Simulation summary

formula & system & functional & remark & result \\
\hline
InGaZnO$_{4}$ (amorphous) & O atom (bonded to 1 In and 3 Zn; 3.26 Å from the defect) at interstitial H (charge +1; as a hydroxyl; nearest metals Ga at 2.4 Å, Zn at 2.5 Å, Zn at 2.7 Å, Zn at 2.8 Å and Ga at 3.0 Å) & r²SCAN & such values missed their lab check; a learned potential made the glass & quadrupole coupling C_Q of ¹⁷O 1.73 MHz; field-gradient asymmetry η 0.80 \\
amorphous In-Ga oxide (In:Ga = 1:2) & O atom (bonded to 1 In and 2 Ga; 2.65 Å from the defect) at an O vacancy holding two H (charge 0; as two H on metals; the missing O was bonded to 1 In and 2 Ga; nearest metals Ga at 1.9 Å, In at 2.4 Å, In at 3.1 Å, Ga at 3.3 Å and Ga at 3.4 Å) & LAK on r2SCAN geometries & such values missed their lab check; a learned potential made the glass; includes a lasting rearrangement of the glass & quadrupole coupling C_Q of ¹⁷O 4.72 MHz \\
non-crystalline In–Ga–Zn oxide with [In]:[Ga]:[Zn] = 5:1:3 & O atom (bonded to 2 In and 2 Zn; 2.83 Å from the defect) at an O vacancy holding two H (charge +2; as one H on metal and a hydroxyl; the missing O was bonded to 3 In and 1 Zn; nearest metals In at 2.0 Å, In at 2.5 Å, In at 2.6 Å, Zn at 2.6 Å and In at 3.6 Å) & r²SCAN & such values missed their lab check; a learned potential made the glass & quadrupole coupling C_Q of ¹⁷O 2.54 MHz; field-gradient asymmetry η 0.15 \\
amorphous ternary oxide containing indium and zinc in a mole ratio of 1 to 3 & O atom (bonded to 2 In and 2 Zn; 3.19 Å from the defect) at interstitial H (charge -1; as a hydroxyl; nearest metals In at 2.4 Å, Zn at 2.5 Å, Zn at 2.6 Å, Zn at 2.8 Å and Zn at 2.9 Å) & HSE06 on r2SCAN geometries & such values missed their lab check; a learned potential made the glass; it may ionize in a larger cell; metals trap two of the electrons, and in HSE06 such forms are almost never as stable as charge +1; includes a lasting rearrangement of the glass & quadrupole coupling C_Q of ¹⁷O 1.75 MHz \\
non-crystalline In–Ga–Zn oxide with [In]:[Ga]:[Zn] = 1:3:2 & O atom (bonded to 1 In and 2 Ga; 2.45 Å from the defect) at an O vacancy holding one H (charge -1; as H on metal; the missing O was bonded to 2 In and 1 Ga; nearest metals Ga at 1.8 Å, In at 1.8 Å, In at 2.0 Å, Ga at 3.2 Å and Ga at 3.2 Å) & HSE06 on r2SCAN geometries & such values missed their lab check; a learned potential made the glass; it may ionize in a larger cell; metals trap two of the electrons, and in HSE06 such forms are almost never as stable as charge +1 & quadrupole coupling C_Q of ¹⁷O 5.93 MHz \\
non-crystalline In–Ga–Zn oxide with [In]:[Ga]:[Zn] = 2:2:1 & O atom (bonded to 2 In and 2 Ga; to 1 In and 2 Ga without the defect; 3.95 Å from the defect) at interstitial H (charge +1; as a hydroxyl; nearest metals Ga at 2.3 Å, Zn at 2.5 Å, Zn at 2.9 Å, In at 3.0 Å and In at 3.1 Å) & HSE06 on r2SCAN geometries & such values missed their lab check; a learned potential made the glass & quadrupole coupling C_Q of ¹⁷O -2.37 MHz \\
non-crystalline In–Ga–Zn oxide with [In]:[Ga]:[Zn] = 4:2:3 & O atom (bonded to 1 In and 2 Ga; 2.97 Å from the defect) at interstitial H (charge +1; as a hydroxyl; nearest metals Zn at 2.5 Å, Zn at 2.5 Å, In at 2.5 Å, Ga at 2.8 Å and Ga at 2.8 Å) & r²SCAN & such values missed their lab check; a learned potential made the glass & quadrupole coupling C_Q of ¹⁷O 5.63 MHz; field-gradient asymmetry η 0.42 \\
amorphous ternary oxide containing indium and gallium in a mole ratio of 1 to 5 & O atom (bonded to 3 Ga; 3.09 Å from the defect) at interstitial H (charge -1; as a hydroxyl; nearest metals Ga at 2.6 Å, Ga at 2.6 Å, Ga at 2.7 Å, Ga at 2.8 Å and Ga at 2.8 Å) & r²SCAN & such values missed their lab check; a learned potential made the glass; metals trap two of the electrons, and in HSE06 such forms are almost never as stable as charge +1; includes a lasting rearrangement of the glass & quadrupole coupling C_Q of ¹⁷O -3.91 MHz; field-gradient asymmetry η 0.70 \\
amorphous In-Ga-Zn oxide (In:Ga:Zn = 1:1:2) & O atom (of a hydroxyl; neighbours Zn at 1.92 Å (which has 4 O), Zn at 2.01 Å (4 O), In at 2.45 Å (6 O); H at 0.988 Å; 0.99 Å from the defect) at interstitial H (charge +1; as a hydroxyl; nearest metals Zn at 2.3 Å, Zn at 2.5 Å, Ga at 2.5 Å, In at 2.9 Å and Ga at 3.0 Å) & LAK on r2SCAN geometries & such values missed their lab check; a learned potential made the glass & quadrupole coupling C_Q of ¹⁷O -4.82 MHz; field-gradient asymmetry η 0.52 \\
non-crystalline In–Ga–Zn oxide with [In]:[Ga]:[Zn] = 2:1:3 & O atom (bonded to 2 In, 1 Ga and 1 Zn; to 2 In and 1 Ga without the defect; 3.03 Å from the defect) at an O vacancy (charge +2; the missing O was bonded to 2 In, 1 Ga and 1 Zn; nearest metals In at 2.2 Å, Ga at 2.3 Å, In at 2.3 Å, Zn at 2.9 Å and Zn at 3.4 Å) & LAK on r2SCAN geometries & such values missed their lab check; a learned potential made the glass; includes a lasting rearrangement of the glass; the sign means little, as η is near 1 & quadrupole coupling C_Q of ¹⁷O -4.18 MHz \\
amorphous Ga-Zn oxide (Ga:Zn = 1:1) & O atom (bonded to 2 Ga and 1 Zn; to 2 Ga without the defect; 3.07 Å from the defect) at interstitial H (charge -1; as H on metal; nearest metals Zn at 1.6 Å, Ga at 2.6 Å, Zn at 2.6 Å, Zn at 3.0 Å and Ga at 3.1 Å) & HSE06 on r2SCAN geometries & such values missed their lab check; a learned potential made the glass; usually not the lowest form at this charge; the sign means little, as η is near 1 & quadrupole coupling C_Q of ¹⁷O 5.18 MHz \\
non-crystalline In–Ga–Zn oxide with [In]:[Ga]:[Zn] = 1:3:6 & O atom (bonded to 1 Ga and 3 Zn at 1.88 to 2.19 Å), pristine, quenched model 3 & HSE06 on r2SCAN geometries & such values missed their lab check; a learned potential made the glass & quadrupole coupling C_Q of ¹⁷O 2.64 MHz \\
amorphous ternary oxide containing indium and gallium in a mole ratio of 1 to 1 & O atom (bonded to 3 In and 1 Ga; 2.72 Å from the defect) at an O vacancy (charge +2; the missing O was bonded to 3 In and 1 Ga; nearest metals Ga at 2.0 Å, In at 2.3 Å, In at 2.5 Å, In at 2.7 Å and In at 3.3 Å) & HSE06 on r2SCAN geometries & such values missed their lab check; a learned potential made the glass & quadrupole coupling C_Q of ¹⁷O 1.80 MHz \\
non-crystalline In–Ga–Zn oxide with [In]:[Ga]:[Zn] = 5:1:6 & O atom (bonded to 1 In, 1 Ga and 1 Zn; 2.83 Å from the defect) at an O vacancy holding one H (charge +1; as H on metal; the missing O was bonded to 1 In, 1 Ga and 2 Zn; nearest metals Ga at 1.8 Å, Zn at 2.0 Å, In at 2.1 Å, Zn at 2.7 Å and Zn at 3.0 Å) & r²SCAN & such values missed their lab check; a learned potential made the glass & quadrupole coupling C_Q of ¹⁷O 4.88 MHz; field-gradient asymmetry η 0.05 \\
In$_{2}$O$_{3}$ (amorphous) & O atom (bonded to 4 In; to 3 In without the defect; 2.66 Å from the defect) at an O vacancy holding one H (charge +1; as H on metal; the missing O was bonded to 3 In; nearest metals In at 1.6 Å, In at 2.2 Å, In at 2.4 Å, In at 3.1 Å and In at 3.8 Å) & LAK on r2SCAN geometries & such values missed their lab check; a learned potential made the glass; includes a lasting rearrangement of the glass & quadrupole coupling C_Q of ¹⁷O 3.92 MHz \\
amorphous ternary oxide containing indium and zinc in a mole ratio of 1 to 1 & O atom (bonded to 4 In; 2.49 Å from the defect) at an O vacancy holding two H (charge 0; as two H on metals; the missing O was bonded to 4 In; nearest metals In at 2.1 Å, In at 2.2 Å, In at 2.2 Å, In at 2.3 Å and Zn at 3.5 Å) & r²SCAN & such values missed their lab check; a learned potential made the glass & quadrupole coupling C_Q of ¹⁷O -1.37 MHz; field-gradient asymmetry η 0.56 \\
non-crystalline In–Ga–Zn oxide with [In]:[Ga]:[Zn] = 1:4:1 & O atom (bonded to 4 Ga; 3.91 Å from the defect) at interstitial H (charge -1; as H on metal; nearest metals In at 1.9 Å, In at 2.0 Å, Zn at 2.8 Å, In at 2.9 Å and Ga at 3.2 Å) & r²SCAN & such values missed their lab check; a learned potential made the glass; usually not the lowest form at this charge & quadrupole coupling C_Q of ¹⁷O 4.23 MHz; field-gradient asymmetry η 0.17 \\
non-crystalline In–Ga–Zn oxide with [In]:[Ga]:[Zn] = 3:1:2 & O atom (bonded to 3 In and 1 Zn; 2.55 Å from the defect) at interstitial H (charge -1; as H on metal; nearest metals Zn at 1.7 Å, In at 1.9 Å, In at 2.8 Å, Zn at 3.0 Å and Zn at 3.2 Å) & HSE06 on r2SCAN geometries & such values missed their lab check; a learned potential made the glass; usually not the lowest form at this charge; includes a lasting rearrangement of the glass & quadrupole coupling C_Q of ¹⁷O 1.74 MHz \\
non-crystalline In–Ga–Zn oxide with [In]:[Ga]:[Zn] = 4:1:1 & O atom (bonded to 4 In; 3.42 Å from the defect) at an O vacancy (charge +2; the missing O was bonded to 3 In and 1 Zn; nearest metals In at 2.4 Å, In at 2.6 Å, Zn at 2.6 Å, In at 2.7 Å and In at 3.3 Å) & r²SCAN & such values missed their lab check; a learned potential made the glass & quadrupole coupling C_Q of ¹⁷O 1.77 MHz; field-gradient asymmetry η 0.74 \\
non-crystalline In–Ga–Zn oxide with [In]:[Ga]:[Zn] = 1:2:1 & O atom (bonded to 2 In and 1 Ga; to 1 In, 1 Ga and 1 Zn without the defect; 2.78 Å from the defect) at interstitial H (charge +1; as a hydroxyl; nearest metals Ga at 2.5 Å, Ga at 2.5 Å, In at 2.6 Å, Ga at 2.9 Å and Ga at 3.3 Å) & LAK on r2SCAN geometries & such values missed their lab check; a learned potential made the glass & quadrupole coupling C_Q of ¹⁷O 5.25 MHz \\
amorphous Ga2O3 & O atom (bonded to 3 Ga at 1.84 to 1.92 Å) (the 2nd highest in coupling of 3 such), defect-free, quenched sample 4 & r2SCAN with semicore states & such values missed their lab check; a learned potential made the glass & quadrupole coupling C_Q of ¹⁷O 4.06 MHz \\
amorphous ternary oxide containing gallium and zinc in a mole ratio of 1 to 2 & O atom (bonded to 2 Ga and 1 Zn; 3.11 Å from the defect) at interstitial H (charge -1; as H on metal; nearest metals Zn at 1.6 Å, Zn at 1.7 Å, Zn at 2.9 Å, Ga at 3.0 Å and Zn at 3.2 Å) & HSE06 on r2SCAN geometries & such values missed their lab check; a learned potential made the glass; usually not the lowest form at this charge; the sign means little, as η is near 1 & quadrupole coupling C_Q of ¹⁷O 5.39 MHz \\
amorphous Ga-Zn oxide (Ga:Zn = 2:1) & O atom (bonded to 2 Ga and 1 Zn; 4.00 Å from the defect) at interstitial H (charge -1; as a hydroxyl; nearest metals Zn at 2.4 Å, Zn at 2.5 Å, Zn at 2.6 Å, Zn at 2.8 Å and Ga at 2.8 Å) & HSE06 on r2SCAN geometries & such values missed their lab check; a learned potential made the glass; metals trap two of the electrons, and in HSE06 such forms are almost never as stable as charge +1; includes a lasting rearrangement of the glass & quadrupole coupling C_Q of ¹⁷O 5.52 MHz \\
amorphous ternary oxide containing indium and gallium in a mole ratio of 2 to 1 & O atom (bonded to 3 In; 2.98 Å from the defect) at interstitial H (charge -1; as H on metal; nearest metals Ga at 1.8 Å, In at 1.8 Å, In at 2.9 Å, Ga at 3.0 Å and Ga at 3.3 Å) & r²SCAN & such values missed their lab check; a learned potential made the glass; usually not the lowest form at this charge; the sign means little, as η is near 1 & quadrupole coupling C_Q of ¹⁷O -2.69 MHz; field-gradient asymmetry η 0.92 \\